{"formula": "CaLa4N4", "sg": "I4/m", "xc": "HSE06", "density of states within about 0.2 eV of the Fermi level [states/eV per atom]": 0.423}